Calculated properties

At the r2SCAN level, the (110) surface plane of SnNbO₃F [No. 33] shows a surface energy of 0.58 J/m2.